r²SCAN run on BiInSn6Te8 in R3m finished: net magnetic moment μ = 0.00 μ_B/atom
BEEF-vdW, on RPBE's structures run on HfGeS in P4/nmm, (001) surface, slab: large finished: adsorption energy ΔE_H calculated with the BEEF-vdW functional = 0.57 eV
r2SCAN+rVV10 run on LiSr4AgAs2Te2 in Pmmn finished: B0 = 44 GPa
r²SCAN run on Cu6Zn7Al4Se16 in P1, (100) surface finished: specific surface energy = 0.43 J/m2
r2SCAN+rVV10 run on Li2TeCl6(0001) in P-31m finished: ionization potential = 7.44 eV
r2SCAN+U run on Ni7Ga2O10 in Cm finished: net magnetic moment μ = 0.05 μ_B/atom
r²SCAN run on MnFeOsIr2(105) in I4mm, slab: large finished: N adsorption energy (r2SCAN) = -0.42 eV, O adsorption energy (r2SCAN) = -0.57 eV, r²SCAN adsorption energy difference ΔE_N* − ΔE_O* = 0.14 eV
r²SCAN run on Sc5Hg4B8 in P-3m1 finished: average volume per atom = 13.6 Å³ per atom
r²SCAN run on CuZn2AlS4 in I-42m finished: B0 = 83 GPa
r2SCAN+rVV10 run on RbGa2Al5O2N6 in I-4m2 finished: ρ_calc = 4.30 g/cm³, decomposition energy ΔEd (compound minus competing phases) = 72 meV atom⁻¹, cohesive energy of the solid = 5.41 eV atom⁻¹
r2SCAN+rVV10 run on Sc4AsTe3 in Cmmm finished: elongation of the equilibrium crystal shape = 1.07, degree of flatness of the equilibrium particle shape = 1.02, area fraction of the dominant facet family in the Wulff shape = 68 %, Wulff-shape surface energy Σγ_hkl A_hkl/ΣA_hkl = 0.60 J/m2, formation energy of a 5 nm nanoparticle = -1.282 eV atom⁻¹
r²SCAN run on Zr4Mn3Fe3Si2 in P-6m2 finished: shear modulus = 95 GPa, E-modulus = 224 GPa